Calculated properties

[r2SCAN+rVV10] Rb2TlP7 (space group Cc), (110) surface (remark: perhaps lowered by a distortion): surface energy = 0.3 J/m2